DFT results

Q: What does HSE12 give for tetragonal PbHg2ZnTe4 (#115)?
A: The calculated direct gap E_g,dir is 1.335 eV.